With DD-r2SCAN, we obtain for a Ruᵢ center in baddeleyite-type HfO₂ (spin magnetic moments of 1 and 2 μB in charge states +3 and +2, respectively) (remark: a lower electronic state was found; the spin is unsure; such values missed their lab check) an emission FWHM at 0 K for electron capture in charge state +3 of 0.68 eV. With HISS, we obtain for an Irᵢ center in 4H-SiC (spin magnetic moments of 0 and 1 μB in charge states +1 and 0, respectively) (remark: such values missed their lab check) an emission FWHM at 0 K for electron capture in charge state +1 of 0.30 eV and a free-to-bound emission linewidth at 0 K (hole capture in charge state 0) of 0.37 eV.